DFT results

Within r²SCAN, the 8 non-hydroxyl O atoms (those within 4 Å of the defect) at interstitial H (charge -1; as a hydroxyl; nearest metals Zn at 2.4 Å, Zn at 2.4 Å, In at 2.6 Å, In at 2.7 Å and In at 2.9 Å) in amorphous phase of In-Ga-Zn-O with 3:1:2 cation stoichiometry (remark: not checked against measurements; a learned potential made the glass; the structure isn't a minimum in HSE06; it may ionize in a larger cell; metals trap two of the electrons, and in HSE06 such forms are almost never as stable as charge +1; includes a lasting rearrangement of the glass; without the cell's charged background, about 0.2 eV higher per unit of positive charge) is found to have a mean initial-state ΔEB(O 1s) relative to the same atoms with no defect of -0.35 eV.

Within B2GP-PLYP-D3(BJ)//ωB97X-D3(BJ), dissociative electron capture by gaseous SnOBr₂ to give SnOBr⁻ and atomic bromine (remark: not checked against measurements) is found to have a thermochemical reaction threshold ΔE(0 K) of -1.00 eV.